Simulation summary

Compound	Symmetry	Theory	Remark	Mixing energy relative to YSc5N6 and YAl5N6 in the P2/m structure [meV atom⁻¹]
monoclinic YSc2Al3N6	P2/m	r²SCAN	doubtful: it includes the strain energy of another functional's geometry	165.1